33R-SiC (R3m): theory against experiment

Lattice constant a: expt.: 3.08 Å (33R); 3.073 Å (33R) | calculated: DFT (r2SCAN) 3.078 Å; DFT (PBEsol) 3.079 Å; DFT (LDA) 3.067 Å; DFT (PBE) 3.095 Å
Band gap: expt.: 3.0 eV (33R, 4.2 K); 3.0 eV (33R, indirect, exciton energy gap, free-exciton binding energy not added, low temperature, optical absorption and luminescence) | calculated: optB86b-vdW 2.02 eV; DFT (r2SCAN) 2.35 eV; DD-r²SCANH 3.18 eV; DFT (PBE) 1.99 eV; v2-sregTM 2.06 eV; WC 1.90 eV; LAK 2.80 eV; DFT (PBEsol) 1.87 eV; GFN1-xTB (tight binding) 2.27 eV; PBEsol+D3 1.87 eV; SG4 1.79 eV; mBJ 2.93 eV; DFT (LDA) 1.93 eV; hybrid DFT (HSE06) 2.91 eV
Lattice constant c: expt.: 83.1 Å (33R); 82.94 Å (33R); 82.96 Å (33R) | calculated: DFT (PBEsol) 83.09 Å; DFT (PBE) 83.53 Å; DFT (LDA) 82.77 Å; DFT (r2SCAN) 83.07 Å